First-principles data

| Crystal | Space group | Theory | Average volume per atom [A^3/atom] |
|---|---|---|---|
| ordered BSe₀.₂₅S₀.₇₅ | R-3m, no. 166 | r2SCAN meta-GGA | 15 |
| TlSO₃Cl | P2₁/m, no. 11 | rev-vdW-DF2 | 19 |
| H₃IO₂ | P2₁, no. 4 | r2SCAN+D4 | 15 |
| TiCrIr₂B₂ | P-62m, no. 189 | r2SCAN meta-GGA | 11 |
| Cs7Ni2F11 | Cmmm | r2SCAN+U | 22 |
| Ca2EuPt3P3 | P-62m | DFT (PBE) | 20 |
| Cs₂KAg₃P₂ | R-3m, no. 166 | r2SCAN+rVV10 | 30 |
| Rb2BaPo2 | P-3m1 | r2SCAN meta-GGA | 50 |
| Cs3V2Br7 | Cmmm | r2SCAN meta-GGA | 35 |
| TiPt₂ | I4/mmm, no. 139 | r2SCAN+D4 | 15 |
| YCuTeSe | Pnma, no. 62 | r2SCAN meta-GGA | 26 |
| RbAg₄Sb₂ | R-3m, no. 166 | r2SCAN meta-GGA | 26 |
| Ba₃AlO₄Cl | I4/mcm, no. 140 | r2SCAN meta-GGA | 19 |
| K₃Fe₂F₇ | I4/mmm, no. 139 | r2SCAN meta-GGA | 15 |
| BaCaAuCl₂F₃ | Cmme, no. 67 | r2SCAN meta-GGA | 21 |
| NaPd₂AlO₆ | C2/m, no. 12 | r2SCAN+rVV10 | 12 |